At the MACE-MPA-0 (machine-learned potential) level, CoCu (R-3m) shows an elastic constant C<sub>44</sub> of 61.85 GPa, a ν<sub>VRH</sub> of 0.308, a polycrystalline longitudinal sound velocity of 5.592 km/s, a shear sound speed (polycrystalline) of 2.944 km/s and a Debye temperature Θ<sub>D</sub> from the average sound velocity of 434.9 K.

Experimentally, unstrained CdTe (F-43m) has a longitudinal speed of sound of 3.08 km/s. Experimentally, unstrained CdTe (zincblende, F-43m) has a Poisson's ratio of 0.41, a transverse speed of sound of 1.7 km/s (300 K) and a Debye temperature of 160 K (calorimetric, low-temperature limit). According to DFT-PBEsol, CdTe (#225) (on the lattice of SnTe) has an elastic constant C<sub>44</sub> of 14.51 GPa, a ν<sub>VRH</sub> of 0.285, a polycrystalline longitudinal sound velocity of 2.622 km/s, a shear sound speed (polycrystalline) of 1.438 km/s and a Debye temperature Θ<sub>D</sub> from the average sound velocity of 151.8 K.

Measurements on Ag (Fm-3m) find a C44 of 46 GPa (cubic, single crystal, 298 K), a Poisson's ratio of 0.38 (298 K), a longitudinal speed of sound of 3.65 km/s (isotropic), a transverse speed of sound of 1.61 km/s (isotropic) and a Debye temperature of 225 K (fcc, bulk value). At the DFT-PBE level, fcc Ag shows an elastic constant C<sub>44</sub> of 41.46 GPa, a ν<sub>VRH</sub> of 0.363, a polycrystalline longitudinal sound velocity of 3.561 km/s, a shear sound speed (polycrystalline) of 1.651 km/s and a Debye temperature Θ<sub>D</sub> from the average sound velocity of 212.0 K.

At the PET-OMat-S+D3(BJ) (machine-learned potential) level, ordered Zr<sub>0.5</sub>Ti<sub>0.5</sub>CoAs (#115) shows an elastic constant C<sub>44</sub> of 88.27 GPa, a ν<sub>VRH</sub> of 0.257, a polycrystalline longitudinal sound velocity of 6.180 km/s, a shear sound speed (polycrystalline) of 3.533 km/s and a Debye temperature Θ<sub>D</sub> from the average sound velocity of 472.8 K.

At the GFN1-xTB (tight binding) level, ordered Si<sub>0.5</sub>Sn<sub>0.5</sub> (#186) shows an elastic constant C<sub>44</sub> of 18.78 GPa, a ν<sub>VRH</sub> of 0.342, a Vickers hardness (empirical model) of 3.394 GPa, a polycrystalline longitudinal sound velocity of 4.592 km/s, a shear sound speed (polycrystalline) of 2.252 km/s and a Debye temperature Θ<sub>D</sub> from the average sound velocity of 249.4 K.

At the PET-OMat-S (machine-learned potential) level, CdPbSeTe (#160) shows an elastic constant C<sub>44</sub> of 15.41 GPa, a ν<sub>VRH</sub> of 0.348, a polycrystalline longitudinal sound velocity of 2.971 km/s, a shear sound speed (polycrystalline) of 1.433 km/s and a Debye temperature Θ<sub>D</sub> from the average sound velocity of 155.6 K.

At the PET-MAD-S 1.6 (machine-learned potential) level, K6HgTe4 (P63mc) shows an elastic constant C<sub>44</sub> of 7.94 GPa, a ν<sub>VRH</sub> of 0.304, a polycrystalline longitudinal sound velocity of 2.607 km/s, a shear sound speed (polycrystalline) of 1.384 km/s and a Debye temperature Θ<sub>D</sub> from the average sound velocity of 134.4 K.

According to GFN1-xTB (tight binding), Al<sub>6</sub>AsP<sub>5</sub> (#156) has an elastic constant C<sub>44</sub> of 31.10 GPa.